## Cs₂AgSbBr₆ in P4/mmm, pressure: 6 GPa
GGA-PBE results
N(E) within ~0.2 eV of EF: 0.127 states/eV per atom

## ordered Ge₀.₇₅Sn₀.₂₅ in P2₁/m
GGA-PBEsol results
N(E) within ~0.2 eV of EF: 0.141 states/eV per atom